Computed values

Formula  Symmetry  System  Theory  Remark  Result
CoPd3GeSi3  Pm  -  r2SCAN  -  DOS near EF (about ±0.2 eV) 0.271 states/eV per atom
NbTi2VSi4  Pmmm  -  PBE  -  DOS near EF (about ±0.2 eV) 0.616 states/eV per atom
TiPdSi2  P21/m  biaxially strained by -1.2% in the (100) plane  TPSS  -  DOS near EF (about ±0.2 eV) 0.324 states/eV per atom
Ru2AsS  Pmm2  under an applied pressure of 5 GPa  LDA  -  DOS near EF (about ±0.2 eV) 0.505 states/eV per atom; Fermi velocity averaged over the Fermi surface 3.780 10⁵ m/s
ScBN2  P-6m2  -  vdW-DF-C09  -  DOS near EF (about ±0.2 eV) 0.463 states/eV per atom; Fermi velocity averaged over the Fermi surface 1.731 10⁵ m/s
PtWSe4  P2/m  -  r2SCAN+rVV10  -  DOS near EF (about ±0.2 eV) 0.499 states/eV per atom
Pb3Ge3Si4  Imm2  on the lattice of Sn3Ge3Si4  r2SCAN  -  DOS near EF (about ±0.2 eV) 0.145 states/eV per atom
NbMo2S3Se3  P3m1  -  LDA  -  DOS near EF (about ±0.2 eV) 0.287 states/eV per atom
RuPdGeSi  P4mm  -  revTPSS  -  DOS near EF (about ±0.2 eV) 0.361 states/eV per atom; Fermi velocity averaged over the Fermi surface 4.331 10⁵ m/s
Pd5InAs  P4/mmm  +3% biaxial strain in the (001) plane, other dimensions held  LDA  -  DOS near EF (about ±0.2 eV) 0.184 states/eV per atom
TaTi3Si4  Pmm2  with the lattice vectors of ZrTi3Si4  PBEsol  -  DOS near EF (about ±0.2 eV) 0.637 states/eV per atom
Mo4FeNiB4  C2/m  -  PBE  -  DOS near EF (about ±0.2 eV) 0.456 states/eV per atom
LuPt2Si2  I4/mmm  -  r2SCAN+D3(BJ)-ATM  -  DOS near EF (about ±0.2 eV) 0.518 states/eV per atom
Ca2ZrFeO6  Fm-3m  with the lattice vectors of Sr2ZrFeO6  r2SCAN  -  DOS near EF (about ±0.2 eV) 0.382 states/eV per atom; spin polarisation near the Fermi level -99.99 %; maximum site-projected spin moment 1.780 Bohr magnetons
AlCu3  Pmm2  on the lattice of NiCu3  WC  -  DOS near EF (about ±0.2 eV) 0.294 states/eV per atom
KNaVF6  F-43m  +2% biaxial strain in the (001) plane  PBE  -  DOS near EF (about ±0.2 eV) 0.791 states/eV per atom; spin polarisation near the Fermi level 100 %; maximum site-projected spin moment 0.957 Bohr magnetons
Fe3PtPdNi  Pmm2  -  revPBE  -  DOS near EF (about ±0.2 eV) 0.586 states/eV per atom; spin polarisation near the Fermi level -47.08 %; maximum site-projected spin moment 2.975 Bohr magnetons
K2HgSnCl6  P4/mmm  -  PBE  -  DOS near EF (about ±0.2 eV) 0.070 states/eV per atom
HfTa3C4  C2/m  -2% biaxial strain in the (100) plane  r2SCAN  -  DOS near EF (about ±0.2 eV) 0.262 states/eV per atom; energy difference ΔE with respect to the unstrained lattice 19.49 meV per atom; direction-averaged in-plane stress σip (positive for tension) -13.94 GPa
MgIn  P-6m2  -  PBE  -  DOS near EF (about ±0.2 eV) 0.442 states/eV per atom
AgCuAl2  P4mm  +3% [100] uniaxial strain  PBEsol  -  DOS near EF (about ±0.2 eV) 0.366 states/eV per atom; uniaxial stress (+ tensile, − compressive) 2.191 GPa
HfPtSSe3  P3m1  -  LDA+SOC  -  DOS near EF (about ±0.2 eV) 0.167 states/eV per atom
Ta3NbC4  R-3m  biaxially strained by +1.5% in the (0001) plane  LDA  -  DOS near EF (about ±0.2 eV) 0.346 states/eV per atom; direction-averaged in-plane stress σip (positive for tension) 9.088 GPa
ZrTiS2Se2  P-3m1  -  r2SCAN  doubtful  DOS near EF (about ±0.2 eV) 0.165 states/eV per atom
Nb2Ru3  R-3m  on the lattice of Mo2Ru3  RPBE  -  DOS near EF (about ±0.2 eV) 1.076 states/eV per atom
TlAlAs2  P4/mmm  at 4.5 GPa  r2SCAN  doubtful  DOS near EF (about ±0.2 eV) 0.345 states/eV per atom
DyFeCo4  P-6m2  -  PBEsol  -  DOS near EF (about ±0.2 eV) 2.057 states/eV per atom; spin polarisation near the Fermi level -79.94 %; maximum site-projected spin moment 4.595 Bohr magnetons
NbWS2Se2  -  sheet, -0.75% in-plane biaxial strain  r2SCAN+SOC  -  DOS near EF (about ±0.2 eV) 0.528 states/eV per atom
gamma-TiAl  P4/mmm  -  rSCAN  -  DOS near EF (about ±0.2 eV) 0.806 states/eV per atom; Fermi velocity averaged over the Fermi surface 4.029 10⁵ m/s
Zn4C3  R-3m  -  PBE  -  DOS near EF (about ±0.2 eV) 0.622 states/eV per atom
Zn2SSe  P4/mmm  -  PBEsol  -  DOS near EF (about ±0.2 eV) 0.164 states/eV per atom; Hill shear modulus 52.98 GPa; Hill-averaged Young's modulus 134.2 GPa; C11 163.4 GPa; C12 70.96 GPa; C13 55.02 GPa
bcc Ir  -  -  AM05  -  DOS near EF (about ±0.2 eV) 1.931 states/eV per atom; Fermi velocity averaged over the Fermi surface 3.565 10⁵ m/s; spin polarisation near the Fermi level -7.66 %; maximum site-projected spin moment 0.367 Bohr magnetons; total energy with respect to the face-centered cubic phase 684.3 meV per atom